Compound; Symmetry; System; Theory; Remark; Result; observed
ZrNbFe4; F-43m; neutral Zr-on-Fe antisite, 24-atom cell, from the pure elements; PBE; -; defect formation energy 1.42 eV; -
orthorhombic GeSiO4; Cmmm, orthorhombic; (010)-oriented surface, 6.1 Å film; MACE-MPA-0 (machine-learned potential); -; surface energy 0.81 J/m²; -
zinc-blende aluminum antimonide; -; (110)-oriented surface, 8.7 Å film; PBEsol; -; electron affinity 4.24 eV; electron affinity 3.65 eV (single crystal, (110) face, photoelectric threshold minus gap)
tetragonal FeCo3PdNi3; P-4m2, tetragonal; -; PET-OMat-S (machine-learned potential); -; volume 11.5 Å³ per atom; -
HfZrO4; I41/a; neutral O vacancy, 24-atom cell, from the pure elements; LDA; -; defect formation energy 6.66 eV; -
trigonal CdZn2SSe2; P3m1, trigonal; -; HSE06; -; calculated smallest direct gap 2.350 eV; -
NaCl-type indium monotelluride; -; (001)-oriented surface, 15.7 Å film; PBE; -; density of states within about 0.2 eV of the Fermi level 0.482 states/eV per atom; -
LiC6; P6/mmm; (10-10) surface, 7.5 Å film; PBE; doubtful: it includes the strain energy of another functional's geometry; surface energy 3.79 J/m²; -
trigonal CaAl2Ge2; P-3m1, trigonal; (10-11)-oriented surface, 9.7 Å film; PET-OMat-S (machine-learned potential); -; surface energy 0.86 J/m²; -
rutile germanium dioxide; P42/mnm, tetragonal; (100)-oriented surface, 8.9 Å film; PBE+D3(BJ); -; electron affinity 6.11 eV; -
trigonal Sc2TiRu3; P-3m1, trigonal; -; PET-OMat-S (machine-learned potential); -; "shear modulus (Hill average) 62.77 GPa; Young's modulus (Hill average) 166.5 GPa; highest zone-centre vibration of the computed cell 267.3 cm⁻¹; energy of mixing from ScRu and TiRu in the Pm-3m structure -7.011 meV/atom; Poisson's ratio (Hill average) 0.326; longitudinal speed of sound in a polycrystal 5.619 km/s"; -
ω-zirconium; -; (0001)-oriented surface, 5.2 Å film; PBEsol; -; surface energy 2.26 J/m²; Zr (α (hcp), P63/mmc): mean surface energy 1.9 J/m²
TiSi; -; (100) film, about 11 Å thick, with Nb for the outermost Ti; PBE; -; work function 3.88 eV; -
tetragonal silver indium selenide; -; (110)-oriented surface, 8.6 Å film; r2SCAN; -; electron affinity 4.45 eV; -
tetragonal Na2BrCl; P4/mmm, tetragonal; -; PBEsol; -; "shear modulus (Hill average) 13.64 GPa; Young's modulus (Hill average) 34.40 GPa; energy of mixing from NaCl and NaBr in the Fm-3m structure 11.82 meV/atom; Poisson's ratio (Hill average) 0.261; longitudinal speed of sound in a polycrystal 3.883 km/s; transverse speed of sound in a polycrystal 2.209 km/s"; -
Pb2SSe; R-3m; (11-20) surface, 8.5 Å film; r2SCAN; doubtful: it includes the strain energy of another functional's geometry; surface energy 0.32 J/m²; -